## CsRbV2Br8 (R-3)
r2SCAN+U+rVV10 results
energy of formation: -1.33 eV per atom

## Al2Co2YB (No. 123)
DFT (r2SCAN) results
energy of formation: -0.47 eV per atom

## AuScSnSeS2 (Cmcm)
DFT (r2SCAN) results
energy of formation: -1.02 eV per atom

## Sr6Pd3Ag (P21/m)
DFT (r2SCAN) results
energy of formation: -0.41 eV per atom